Computed values

LaAu₄Sn₁₂ (space group Im3̄)
functional: r2SCAN meta-GGA
electrons per atom (filled shells, La 5d): 2.0
band centre from the Fermi level (filled shells, La 5d): -2.36 eV
electrons per atom (filled shells, La 4f): 0.2
band centre from the Fermi level (filled shells, La 4f): -0.89 eV
electrons per atom (filled shells, Au 5d): 9.5
band centre from the Fermi level (filled shells, Au 5d): -5.54 eV

Ba₂In₅P₅ (space group Pnma)
functional: r2SCAN+rVV10
electrons per atom (filled shells, Ba 5p): 6.0
band centre from the valence band top (filled shells, Ba 5p): -13.95 eV
electrons per atom (filled shells, In 5s): 1.1
band centre from the valence band top (filled shells, In 5s): -6.15 eV
electrons per atom (filled shells, In 5p): 1.8
electrons per atom (filled shells, P 3p): 4.1

RbMnPuBr₆ (space group P3̄1c)
functional: r2SCAN+U
electrons per atom (filled shells, Rb 4p): 6.0
band centre from the valence band top (filled shells, Rb 4p): -9.96 eV
electrons per atom (filled shells, Mn 3d): 5.2
band centre from the valence band top (filled shells, Mn 3d): -3.47 eV
electrons per atom (filled shells, Pu 6d): 1.8
electrons per atom (filled shells, Pu 5f): 5.2

SrCrIrP2 (space group I-4m2)
functional: r2SCAN meta-GGA
electrons per atom (filled shells, Cr 3d): 5.2
band centre from the Fermi level (filled shells, Cr 3d): -2.48 eV
electrons per atom (filled shells, Ir 5d): 8.1
band centre from the Fermi level (filled shells, Ir 5d): -3.84 eV
electrons per atom (filled shells, P 3p): 3.9
band centre from the Fermi level (filled shells, P 3p): -4.43 eV

LiPa₂PuS₄ (space group P2/m)
functional: r2SCAN meta-GGA
electrons per atom (filled shells, S 3p): 4.3
band centre from the Fermi level (filled shells, S 3p): -4.55 eV

CoNi₅Pt₆ (space group Cmmm)
functional: r2SCAN meta-GGA
electrons per atom (filled shells, Co 3d): 7.6
band centre from the Fermi level (filled shells, Co 3d): -2.98 eV
electrons per atom (filled shells, Ni 3d): 8.7
band centre from the Fermi level (filled shells, Ni 3d): -2.08 eV
electrons per atom (filled shells, Pt 5d): 9.0
band centre from the Fermi level (filled shells, Pt 5d): -3.75 eV

Ti₂Mo₅ (space group R3̄m)
functional: r2SCAN meta-GGA
electrons per atom (filled shells, Ti 3d): 2.8
band centre from the Fermi level (filled shells, Ti 3d): -1.59 eV
electrons per atom (filled shells, Mo 4d): 5.3
band centre from the Fermi level (filled shells, Mo 4d): -2.22 eV

Li₃Y₃TiTe₈ (space group R3̄m)
functional: r2SCAN+rVV10
electrons per atom (filled shells, Y 4d): 1.9
electrons per atom (filled shells, Ti 3d): 2.6
band centre from the valence band top (filled shells, Ti 3d): -2.28 eV
electrons per atom (filled shells, Te 5s): 1.7
band centre from the valence band top (filled shells, Te 5s): -10.64 eV
electrons per atom (filled shells, Te 5p): 4.7

Ag₂GeS₃ (space group P2₁/c)
functional: r2SCAN meta-GGA
electrons per atom (filled shells, Ag 4d): 9.8
band centre from the valence band top (filled shells, Ag 4d): -3.12 eV
electrons per atom (filled shells, Ge 4s): 1.2
band centre from the valence band top (filled shells, Ge 4s): -10.39 eV
electrons per atom (filled shells, Ge 4p): 2.2
electrons per atom (filled shells, S 3p): 4.7

Ni₂RhSn (space group C2/m)
functional: r2SCAN meta-GGA
electrons per atom (filled shells, Ni 3d): 8.9
band centre from the Fermi level (filled shells, Ni 3d): -1.83 eV
electrons per atom (filled shells, Rh 4d): 8.5
band centre from the Fermi level (filled shells, Rh 4d): -2.74 eV
electrons per atom (filled shells, Sn 5s): 1.4
band centre from the Fermi level (filled shells, Sn 5s): -8.72 eV

ScRh₃Ge₂ (space group P6₃/mmc)
functional: r2SCAN meta-GGA
electrons per atom (filled shells, Sc 3d): 1.7
band centre from the Fermi level (filled shells, Sc 3d): -2.45 eV
electrons per atom (filled shells, Rh 4d): 8.4
band centre from the Fermi level (filled shells, Rh 4d): -2.79 eV
electrons per atom (filled shells, Ge 4s): 1.4
band centre from the Fermi level (filled shells, Ge 4s): -9.53 eV

Ca₂Pd₃ZnSi₄ (space group P4̄m2)
functional: r2SCAN meta-GGA
electrons per atom (filled shells, Pd 4d): 9.3
band centre from the Fermi level (filled shells, Pd 4d): -4.14 eV
electrons per atom (filled shells, Zn 3d): 9.9
band centre from the Fermi level (filled shells, Zn 3d): -7.57 eV
electrons per atom (filled shells, Si 3p): 3.2
band centre from the Fermi level (filled shells, Si 3p): -3.21 eV

TlGeICl₂ (space group Cm)
functional: r2SCAN+rVV10
electrons per atom (filled shells, I 5p): 5.2
band centre from the valence band top (filled shells, I 5p): -2.75 eV
electrons per atom (filled shells, Cl 3p): 5.4
band centre from the valence band top (filled shells, Cl 3p): -4.07 eV

Y6PtSe2S3 (space group C2/m)
functional: r2SCAN meta-GGA
electrons per atom (filled shells, Y 4d): 2.1
electrons per atom (filled shells, Pt 5d): 8.9
band centre from the Fermi level (filled shells, Pt 5d): -3.73 eV
electrons per atom (filled shells, Se 4p): 4.6
band centre from the Fermi level (filled shells, Se 4p): -4.93 eV
electrons per atom (filled shells, S 3p): 4.7

Tl₂CeU₂Se₆ (space group C2/m)
functional: r2SCAN+rVV10
electrons per atom (filled shells, Tl 6s): 1.9
band centre from the Fermi level (filled shells, Tl 6s): -5.30 eV
electrons per atom (filled shells, Tl 6p): 0.9
electrons per atom (filled shells, Ce 5d): 1.7
electrons per atom (filled shells, Ce 4f): 1.2
band centre from the Fermi level (filled shells, Ce 4f): -0.40 eV

Mg10FeO11 (space group P-1)
functional: r2SCAN+U
electrons per atom (filled shells, Fe 3d): 6.2
band centre from the valence band top (filled shells, Fe 3d): -3.42 eV
electrons per atom (filled shells, O 2p): 5.5
band centre from the valence band top (filled shells, O 2p): -3.87 eV